Simulation summary

compound  method  remark  E_ads at the step foot (vs. free atom, negative = bound) [eV]
individual Co adatom at the Ir(111) B-step with triangular microfacets  PBEsol  the same calculation in r2SCAN+rVV10 missed its lab check on metal adatoms  -5.449
single Pt adatom at a close-packed step on the Al(100) surface  r2SCAN+rVV10  this method missed its lab check on metal adatoms  -7.601
a single Rh adatom at an A step (with a square microfacet) of Pt(111)  PBEsol  the same calculation in r2SCAN+rVV10 missed its lab check on metal adatoms; functionals disagree on its spin  -5.927
a single Bi adatom at an A step (with a square microfacet) of Ni(111)  RPBE  the same calculation in r2SCAN+rVV10 missed its lab check on metal adatoms  -3.835
a single In adatom at a close-packed step of Cu(100)  PBEsol  the same calculation in r2SCAN+rVV10 missed its lab check on metal adatoms  -3.467
individual Cu adatom at the Os(0001) B-step with triangular microfacets  r2SCAN+rVV10  this method missed its lab check on metal adatoms  -4.283
individual Zn adatom at the Pd(111) B-step with triangular microfacets  r2SCAN+rVV10  this method missed its lab check on metal adatoms; the slab's magnetism may be an artefact  -2.960